Q: What does r2SCAN+rVV10 give for C<sub>15</sub>H<sub>14</sub>BrNO [P1]?
A: The nearest neighbours (C–H) is 1.08 Å, the nearest neighbours (C–N) is 1.28 Å, the nearest neighbours (C–O) is 1.35 Å, the nearest neighbours (C–C) is 1.38 Å and the nearest neighbours (C–Br) is 1.90 Å.

Task: estimate the r2SCAN+rVV10 result for CdH<sub>10</sub>C<sub>8</sub>O<sub>12</sub> [P-1].
Answer: nearest neighbours (H–O) 0.98 Å, nearest neighbours (C–O) 1.24 Å and nearest neighbours (Cd–O) 2.24 Å